| Crystal | Symmetry | System | Theory | Remark | Result |
|---|---|---|---|---|---|
| Pb3SnSe3Te | Amm2 | - | r2SCAN meta-GGA | - | median optical excitation energy 2.447 eV |
| SrBi2O6 | No. 162 | - | MS1 | - | median optical excitation energy 7.139 eV |
| NaAlW2O8 | No. 164 | - | r²SCAN+rVV10 | - | median optical excitation energy 8.662 eV |
| HfGeO4 | No. 65 | -3.6% (100) biaxial strain | DFT (PBEsol) | - | median optical excitation energy 9.624 eV; energy relative to the unstrained structure 53.67 meV atom⁻¹; direction-averaged in-plane stress σ_ip (positive for tension) -23.08 GPa |
| Na2Se5 | No. 12 | +2.25% [001]/[010] shear strain | MN15-L | - | median optical excitation energy 3.233 eV |
| Ga5H9 | No. 107 | pressure: 0.5 GPa | r²SCAN+D3(BJ) | - | median optical excitation energy 5.477 eV |
| Se | No. 63 | - | r²SCAN+rVV10 | - | median optical excitation energy 2.717 eV |
| YbBO3 | R-3c | - | r2SCAN meta-GGA | 4f levels left out | median optical excitation energy 11.89 eV |